| Formula | Symmetry | Case | Method | Result | expt. |
|---|---|---|---|---|---|
| bismuth sulphide (Bi₂S₃) | R3̄m | no spin | r²SCAN+rVV10 | density 6.52 g/cm³; cohesive energy 3.29 eV/atom | Bi2S3 (Pnma): cohesive energy 2.89 eV per atom (heats of formation); Bi2S3 (bismuthinite, Pnma): density 6.81 g/cm³ (calculated from cell, X-ray) |
| InGaGe2Te | R3m | - | r²SCAN+rVV10 | density 5.87 g/cm³; energy above competing phases 150 meV/atom; cohesive energy 3.29 eV/atom; states at Fermi level 0.33 per eV per atom | - |
| Zn₁₁Sn₃Ge₄Sb₂Te₁₀ | I4̄m2 | - | r²SCAN+rVV10 | density 5.65 g/cm³; energy above competing phases 16 meV/atom; cohesive energy 2.86 eV/atom | - |
| CuZn₃O₄ | Pc | - | r²SCAN+U+rVV10 | density 5.79 g/cm³; energy above competing phases 92 meV/atom | - |
| Zr2TiO6 | Pc | - | r2SCAN meta-GGA | density 5.33 g/cm³; energy above competing phases 16 meV/atom; cohesive energy 7.27 eV/atom | - |
| LaZrO₂ | P3 | - | r2SCAN meta-GGA | density 6.52 g/cm³; energy above competing phases 100 meV/atom | - |
| Li₂IrTeSe₅ | P2₁ | - | r2SCAN meta-GGA | density 5.79 g/cm³; energy above competing phases 67 meV/atom; cohesive energy 3.36 eV/atom | - |
| NiSiO₄ | P1̄ | - | r²SCAN+U | density 3.63 g/cm³; energy above competing phases 27 meV/atom | - |
| CrRuP | P6̄2m | - | r2SCAN meta-GGA | density 7.69 g/cm³; cohesive energy 4.97 eV/atom; states at Fermi level 0.386 per eV per atom | - |
| Sc₃VFe₅ | C2/c | - | r2SCAN meta-GGA | density 5.68 g/cm³; energy above competing phases -10 meV/atom; cohesive energy 4.60 eV/atom; states at Fermi level 0.48 per eV per atom | - |
| MgMo₂O₄ | Fd3̄m | - | r²SCAN+U | density 5.49 g/cm³; energy above competing phases -4 meV/atom | - |
| Ba₂CrNb₄O₉ | Pmmm | - | r2SCAN meta-GGA | density 6.75 g/cm³; energy above competing phases 23 meV/atom; cohesive energy 6.44 eV/atom; states at Fermi level 0.17 per eV per atom | - |
| AlSnAsO₄ | P2₁ | - | r²SCAN+rVV10 | density 4.60 g/cm³; energy above competing phases 156 meV/atom; cohesive energy 5.14 eV/atom; states at Fermi level 0.05 per eV per atom | - |
| Ga₂SnO₃ | P2/m | - | r²SCAN+rVV10 | density 6.35 g/cm³; energy above competing phases 49 meV/atom; cohesive energy 4.75 eV/atom; states at Fermi level 0.10 per eV per atom | - |
| Cr3S4 | Fd-3m | - | r2SCAN meta-GGA | density 3.70 g/cm³; energy above competing phases 25 meV/atom; cohesive energy 4.17 eV/atom; states at Fermi level 0.34 per eV per atom | Cr3S4 (brezinaite, C2/m): density 4.12 g/cm³ |
| Mn₂Co₂Al₃ | I4/mmm | - | r2SCAN meta-GGA | density 5.96 g/cm³; cohesive energy 4.18 eV/atom; states at Fermi level 0.389 per eV per atom | - |
| Ti₄Mo | I4/m | - | r2SCAN meta-GGA | density 5.66 g/cm³; energy above competing phases 28 meV/atom; cohesive energy 4.90 eV/atom; states at Fermi level 1.37 per eV per atom | - |
| FeGeTe3 | Cmc21 | no spin | r²SCAN+rVV10 | density 6.80 g/cm³; cohesive energy 3.22 eV/atom; states at Fermi level 1.129 per eV per atom | - |
| Nb₈C | P3̄m1 | - | r2SCAN meta-GGA | density 8.20 g/cm³; energy above competing phases 214 meV/atom; cohesive energy 6.55 eV/atom; states at Fermi level 1.01 per eV per atom | - |
| YIn₃N₄ | P2/m | - | r2SCAN meta-GGA | density 6.58 g/cm³; energy above competing phases 204 meV/atom; cohesive energy 4.17 eV/atom; states at Fermi level 0.01 per eV per atom | - |
| YAgTe₂ | R3̄m | no spin | r²SCAN+rVV10 | density 6.52 g/cm³; cohesive energy 4.15 eV/atom | YAgTe2 (trigonal, CuScS2 type, P3m1): density 6.6 g/cm³ (X-ray) |
| NiZrN₂ | I4₁/amd | - | r2SCAN meta-GGA | density 6.85 g/cm³; cohesive energy 5.93 eV/atom | - |
| AgHgBr₃ | Pmn2₁ | - | r²SCAN+rVV10 | density 6.47 g/cm³; energy above competing phases 27 meV/atom; cohesive energy 2.14 eV/atom | - |
| HfZr3C2 | R-3m | no spin | r2SCAN meta-GGA | density 7.72 g/cm³; cohesive energy 7.16 eV/atom; states at Fermi level 0.531 per eV per atom | - |
| YCrNbO6 | Pc | - | r²SCAN+U | density 5.27 g/cm³; energy above competing phases 49 meV/atom; states at Fermi level 0.10 per eV per atom | - |
| Magnéli phase tetravanadium heptoxide | - | - | r²SCAN+U | density 4.69 g/cm³; energy above competing phases -1 meV/atom | - |
| Fe12Pd4N3 | Pmm2 | - | r2SCAN meta-GGA | density 8.46 g/cm³; energy above competing phases 21 meV/atom; cohesive energy 4.68 eV/atom; states at Fermi level 0.53 per eV per atom | - |
| CaAlSn5 | P3 | - | r2SCAN meta-GGA | density 4.96 g/cm³; energy above competing phases 44 meV/atom; cohesive energy 3.33 eV/atom; states at Fermi level 0.14 per eV per atom | - |
| NiAs-type chromium(II) telluride | - | - | r²SCAN+rVV10 | density 6.38 g/cm³; cohesive energy 3.49 eV/atom; states at Fermi level 0.372 per eV per atom | - |
| iron monoarsenide (FeAs) | P6₃/mmc | - | r2SCAN meta-GGA | density 7.20 g/cm³; cohesive energy 3.83 eV/atom; states at Fermi level 0.526 per eV per atom | FeAs (Pnma): density 7.83 g/cm³ (298 K) |
| SrAg3GaSe4 | Pca21 | - | r2SCAN meta-GGA | density 5.67 g/cm³; energy above competing phases 22 meV/atom; cohesive energy 3.39 eV/atom | - |
| BaBiS2F | P4/nmm | - | r²SCAN+rVV10 | density 5.83 g/cm³; energy above competing phases 26 meV/atom; cohesive energy 4.36 eV/atom | - |